Computed values

r2SCAN+rVV10 gives CdAsBr (P2$_{1}$/m, #11) a density of states effective mass of holes of 2.1 mₑ, a valence band effective density of states N$_{v}$ at room temperature of 7.7e+19 cm^-3 and an energy separation between the two highest valence bands of 1.16 eV.

r²SCAN gives SrNi$_{4}$Ge$_{2}$ (strontium nickel germanide) (I4/mcm, #140) a formation energy per atom of -0.3 eV per atom.